Calculations on the gas-phase reaction MoCl5 + cyclo[OSiH2OSiH2] → Mo(OSiH2OSiH2Cl)Cl4 (second reactant: a molecular model of a siloxane ring of two Si; surface modeled: silica) with PBE0-D3(BJ)//ωB97X-D3(BJ) (remark: not checked against measurements) yield a Δ_rH(298 K) of -157.2 kJ mol⁻¹.
Calculations on the gas-phase reaction Ga(NEt2)3 + H2S → Ga(NEt2)2(SH) + HNEt2 with CCSD(T)//PBE0-D3(BJ) (remark: not checked against measurements) yield a ΔH_rxn at 298 K of -59.5 kJ mol⁻¹.